DFT results

interstitial O near the interface of amorphous SiO2 on amorphous InGaZnO4, 1.2 Å into the amorphous InGaZnO4 from interface 1, bonded to 1 In + 1 O at charge +2, bonded to 2 Ga + 1 In at charge -2
functional: HISS
remark: one site in one model; the defect moves or rebonds away from this site; not converged with the cell's size; the same calculation in HSE06 missed its lab check
trap energy E<sub>T</sub> − E<sub>V</sub> for the 0/-2 transition, with respect to the a-InGaZnO<sub>4</sub> valence band: 2.41 eV

an O vacancy with 2 N in place of 2 O beside it near the interface of amorphous Al2O3 on amorphous InGaZnO4, 0.6 Å into the amorphous Al2O3 from interface 1
functional: r2SCAN
remark: one site in one model; one charge is only metastable; involves a charge at which two N have bonded as N2 or its anion; the defect moves or rebonds away from this site; includes a wider rearrangement of the stack; an unsure charge correction; the same calculation in HSE06 missed its lab check
trap energy E<sub>T</sub> − E<sub>V</sub> for the +6/+5 transition, with respect to the a-InGaZnO<sub>4</sub> valence band: 3.66 eV

substitutional carbon (C_O) with additional hydrogen near the a-HfO<sub>2</sub>/a-InGaZnO<sub>4</sub> heterointerface, distance from interface 2 into the amorphous InGaZnO<sub>4</sub>: 1.0 Å
functional: TASK
remark: one site in one model; the passivant doesn't stay bonded at the defect; includes a wider rearrangement of the stack; an unsure charge correction; the same calculation in HSE06 missed its lab check
trap energy E<sub>T</sub> − E<sub>V</sub> for the +7/+5 transition, with respect to the a-InGaZnO<sub>4</sub> valence band: 1.20 eV